Computed values

When Fe2MnI6Br2 (P-3) is calculated with DFT-HSE06, the calculated band gap energy E_g of the free-standing monolayer is 1.99 eV.